Calculations on gaseous nPrCOOH (name: butyric acid) with ωB97X-D3(BJ) yield a net Hirshfeld charge on the CH$_{3}$ fragment of 0.01 e, a minimum Hirshfeld charge on a single CH$_{2}$ group of 0.02 e, a most positive CH$_{2}$ group charge (Hirshfeld) of 0.05 e, a Hirshfeld charge q of the C atom without C–H bonds of 0.21 e, a net Hirshfeld charge on the OH fragment of 0.00 e and a Hirshfeld charge q of the O atom without O–H bonds of -0.29 e.

Calculations on gaseous nPrOH (name: 1-propanol) with ωB97X-D3(BJ) yield a net Hirshfeld charge on the CH$_{3}$ fragment of 0.01 e, a minimum Hirshfeld charge on a single CH$_{2}$ group of 0.00 e, a most positive CH$_{2}$ group charge (Hirshfeld) of 0.06 e and a net Hirshfeld charge on the OH fragment of -0.06 e.

Calculations on gaseous CHF2OCH3 (name: difluoromethyl methyl ether) with ωB97X-D3(BJ) yield a net Hirshfeld charge on the CH$_{3}$ fragment of 0.14 e, a stockholder (Hirshfeld) charge on O of -0.17 e, a net Hirshfeld charge on the CH fragment of 0.25 e and a Hirshfeld atomic charge of each F of -0.11 e.

Calculations on gaseous EtOH (name: ethanol) with ωB97X-D3(BJ) yield a net Hirshfeld charge on the CH$_{3}$ fragment of 0.02 e, a net Hirshfeld charge on the CH$_{2}$ fragment of 0.06 e and a net Hirshfeld charge on the OH fragment of -0.07 e.

With ωB97X-D3(BJ), we obtain for gaseous C2H5I⁺ (doublet, cation of: iodoethane) a net Hirshfeld charge on the CH$_{3}$ fragment of 0.14 e, a net Hirshfeld charge on the CH$_{2}$ fragment of 0.18 e, a stockholder (Hirshfeld) charge on I of 0.68 e, a spin population (Hirshfeld) of the CH$_{3}$ moiety of 0.00, a spin population (Hirshfeld) of the CH$_{2}$ moiety of 0.06 and an I Hirshfeld spin population of 0.94.